Crystal & Space group & System & Theory & Remark & Result \\
\hline
amorphous Ga-Zn mixed oxide with a molar Ga-to-Zn ratio of 1:1 & - & 36 Zn atoms, pristine, quenched model 2 & r2SCAN with semicore states & such values missed their lab check; a learned potential made the glass & mean absolute C_Q(⁶⁷Zn) (all sites) 23.4 MHz; average absolute ⁶⁷Zn NQCC (C_Q) across the 30 sites bonded to 4 O atoms 22.9 MHz; average absolute ⁶⁷Zn NQCC (C_Q) across the 5 sites bonded to 5 O atoms 21.8 MHz \\
amorphous In-Zn mixed oxide with a molar In-to-Zn ratio of 1:3 & - & Zn atom (bonded to 4 O at 1.99 to 2.10 Å), pristine, quenched model 4 & r2SCAN with semicore states & such values missed their lab check; a learned potential made the glass & QCC C_Q for Zn-67 21.3 MHz \\
clean Al(111) & - & N atom (bonded to 2 H and C, and to Al of the surface) of intact adsorbed aniline, coverage 0.91 × 10¹⁴ cm⁻² & r2SCAN ΔSCF on r2SCAN+rVV10 geometries & its lab check passed, but had no case like this & binding energy Eb of the nitrogen 1s level with respect to the Fermi energy after calibration to one experimental line 400.88 eV \\
N2 adsorbed on Si-terminated IrSi(011) (axes b < a < c) & - & - & r2SCAN+rVV10//rev-vdW-DF2 & the same calculation in rev-vdW-DF2 missed its lab check & adsorption energy E_ads (negative = bound) -0.15 eV; formation energy ΔEf with respect to gaseous NH3 and H2 1.84 eV \\
N atom transfer from adsorbed CH3N to the Al-terminated RuAl(100) surface, leaving CH3* & - & - & harmonic transition-state theory on r2SCAN+rVV10//rev-vdW-DF2 & the same calculation in rev-vdW-DF2 missed its lab check on barriers & log10 of the forward rate constant in s⁻¹ at 200 °C -5.8; log10 of the forward rate constant in s⁻¹ at 300 °C -2.4; log10 of the forward rate constant in s⁻¹ at 400 °C 0.0; log10 of the reverse rate coefficient in s⁻¹ per surface site at 300 °C, for unit coverages of the reacting species -6.0 \\
capacitor at V = 0 (film: wurtzite Al0.75Sc0.25N (0001), both electrodes: TaN (111) with Ta termination) & - & idealized single-domain stack with sharp interfaces, film of 8 cation planes with minority cations ordered in zigzag chains, its in-plane lattice imposed on TaN (NaCl prototype) & r2SCAN+rVV10 & the same calculation in HSE06 missed its lab check; an electrode reconstructed & electron injection barrier at the electrode from which the polarization points away 1.45 eV; electron barrier height for polarization directed toward the interface 1.70 eV; EF − EV at the interface that the polarisation points away from 2.66 eV; Schottky barrier for holes ΦBp (P toward the contact) 2.42 eV \\
β-gallia & C2/m & Cu_Ga defect, charge +1, spin 3/2, on the Ga site with 6 O at a mean 2.00 Å, about Cs symmetry, nucleus: Ga with 4 O at 1.82 to 1.89 Å, 3.4 Å from the atom with the most spin, mean of 2 alike & HSE06 & - & CQ(⁶⁹Ga) 25.3 MHz; asymmetry parameter of the electric-field-gradient (EFG) tensor 0.69; ∫(ρ↑ − ρ↓) dV over the atom's Voronoi cell -0.002 electrons; atomic s spin population ρs (PAW sphere) -0.003 electrons; site-projected net spin of p character (PAW sphere) -0.004 electrons; d-orbital spin population in the atom's PAW sphere 0.004 electrons \\
rutile-phase TiO2 doped substitutionally with 1 Al in place of Ti and interstitially with 1 H per 8 formula units & - & most stable configuration considered, (110) epilayer with -2% biaxial strain, P1 symmetry, undistorted rutile axes ordered so that a ≤ b & PBEsol & the same calculation in PBEsol on the r2SCAN+rVV10 structure missed its lab check & optical dielectric constant along the a axis 6.23; electronic dielectric constant ε∞ along b 6.31; high-frequency relative permittivity parallel to the c axis 7.25 \\
β-Si3N4(0001) with 6.0 Cl and 6.0 NH per nm² & - & recoil ejection of Cl from the surface, outermost Cl atom with 1 Cl-Si bond to the surface, recoil along the outward surface normal, 1.50 nm² cell, 0 K & r2SCAN molecular dynamics & not checked against measurements; the fragment may still share charge with the slab where its flight was stopped; from the kinematics of one elastic head-on hit from behind, so not a sputtering threshold & He ion energy required to give the threshold recoil in a head-on elastic collision 15.3 eV; Ne ion energy required to give the threshold recoil in a head-on elastic collision 6.03 eV; Ar ion energy required to give the threshold recoil in a head-on elastic collision 5.60 eV; Kr ion energy required to give the threshold recoil in a head-on elastic collision 6.68 eV; Xe ion energy required to give the threshold recoil in a head-on elastic collision 8.33 eV; min. e-beam energy for threshold recoil 83.3 keV \\
amorphous oxide with a metal composition of In:Ga:Zn = 3:1:1 & - & Zn atom (neighbours O at 1.91, 1.94, 1.98 and 2.15 Å; H at 1.98 Å; nearest metal Zn at 2.82 Å; 1.98 Å from the defect) at an O vacancy holding two H (charge +1; as two H on metals; the missing O was bonded to 1 In and 3 Zn; nearest metals Zn at 2.0 Å, Zn at 2.1 Å, In at 2.2 Å, Zn at 2.8 Å and Zn at 3.3 Å) & HSE06 on r2SCAN geometries & a learned potential made the glass; the structure isn't a minimum in HSE06; this form is never the stable one in HSE06 & s contribution to the local spin moment in the PAW sphere -0.014 electrons; spin-up minus spin-down p occupancy of the atom's PAW sphere -0.005 electrons; d-orbital spin population in the atom's PAW sphere 0.054 electrons \\
elemental silicon (Si) & - & Ru_i defect, +1 charge state, electron spin 1/2, approximately tetragonal (D2d) center & DD-PBE0 on HSE06 geometries & - & N↑ − N↓ summed over all Ru atoms 0.48 electrons; N↑ − N↓ summed over all Si atoms 0.52 electrons \\
baddeleyite-type hafnium dioxide & - & nearest-neighbor N_i–N_i pair, charge -1, spin 1/2, about Ci symmetry, nucleus: N with 1 N at 1.16 Å and 3 Hf at 2.12 to 2.82 Å, part of the defect and with the most spin, mean of 2 alike & HSE06 & - & a_iso(¹⁴N) 4.38 MHz; dipolar hyperfine coupling T of ¹⁴N (A∥ = A_iso + 2T) 19.9 MHz; ¹⁴N quadrupole coupling constant e²qQ/h 3.79 MHz; asymmetry parameter of the electric-field-gradient (EFG) tensor 0.21; ∫(ρ↑ − ρ↓) dV over the atom's Voronoi cell 0.358 electrons; atomic s spin population ρs (PAW sphere) 0.005 electrons \\